formula, symmetry, case, method, remark, result
GeSi3, R-3m, -, r2SCAN, -, density of electronic states g(E) within roughly 0.4 eV on either side of the Fermi level 0.439 states/eV per atom
CoNiSi4, Pmmn, -, LDA, -, density of electronic states g(E) within roughly 0.4 eV on either side of the Fermi level 0.193 states/eV per atom
SrSnP, P4/nmm, -, r2SCAN, -, density of electronic states g(E) within roughly 0.4 eV on either side of the Fermi level 0.254 states/eV per atom
Si7C, P-1, "point defect B_C, substituted fraction x = 1/4", r2SCAN+rVV10, -, density of electronic states g(E) within roughly 0.4 eV on either side of the Fermi level 0.097 states/eV per atom
B20 nickel monosilicide, -, "neutral point defect Ni_Si, 32 atoms/cell", PBEsol, -, density of electronic states g(E) within roughly 0.4 eV on either side of the Fermi level 0.338 states/eV per atom
LaIn6, P4/nbm, -, revPBE, -, density of electronic states g(E) within roughly 0.4 eV on either side of the Fermi level 0.272 states/eV per atom
tantalum(IV) selenide (TaSe2), P6_3/mmc, "vanadium substitutional on Ta, substituted fraction x = 1/8", PBE+D3(BJ), -, density of electronic states g(E) within roughly 0.4 eV on either side of the Fermi level 0.599 states/eV per atom; spin polarization around the Fermi energy -0.93 %; total spin magnetic moment of the cell 2.088 μB; highest spin magnetic moment among all atomic sites 1.174 μB
pyrite-type silicon diphosphide, -, -, PBE, -, density of electronic states g(E) within roughly 0.4 eV on either side of the Fermi level 0.130 states/eV per atom
In2Al4Ga2As5N3, Pm, -, r2SCAN+D4, -, density of electronic states g(E) within roughly 0.4 eV on either side of the Fermi level 0.055 states/eV per atom
Nb2Se3Te, P3m1, "neutral point defect Te_Se (site 1 of 3), biaxial ε_∥ = +1% on (0001), 24 atoms/cell", PBE+D3(BJ), -, density of electronic states g(E) within roughly 0.4 eV on either side of the Fermi level 0.666 states/eV per atom
HfTi2, P-3m1, "neutral point defect Ti_Hf, 24 atoms/cell", PBEsol, "doubtful: the average over energy may be far from the value at the Fermi level itself, and can even change the other way", density of electronic states g(E) within roughly 0.4 eV on either side of the Fermi level 1.179 states/eV per atom
Y2AlSi2, Immm, "point defect Ga_Si, doped with 6.25% gallium", r2SCAN, -, density of electronic states g(E) within roughly 0.4 eV on either side of the Fermi level 0.423 states/eV per atom
LaPt2Zn, P63/mmc, "In substituting for Zn (site 1 of 3), 1 in 6", PBE, -, density of electronic states g(E) within roughly 0.4 eV on either side of the Fermi level 0.469 states/eV per atom
As4P, Cm, -, LDA, -, density of electronic states g(E) within roughly 0.4 eV on either side of the Fermi level 0.143 states/eV per atom
GeSi3C3Sn, P3m1, "point defect N_C (next to 3 Si and 1 Sn), substituted fraction x = 1/12", PBE, -, density of electronic states g(E) within roughly 0.4 eV on either side of the Fermi level 0.176 states/eV per atom
copper dibromide (CuBr2), -, "neutral point defect V_Br in a sheet, 36 atoms/cell", PBE, "doubtful: the cells may be in different spin or electronic states, so their differences needn't come from the stated change", density of electronic states g(E) within roughly 0.4 eV on either side of the Fermi level 0.745 states/eV per atom